First-principles data

DyMg5 in P21/m | DFT (PBE) | calculated density 3.22 g/cc | decomposition energy ΔE_d (compound minus competing phases) 7 meV per atom | density of states at the Fermi level 0.64 per eV per atom
OH2I2 in Cm | r²SCAN+D4 | magnetization M 0.00 μB/atom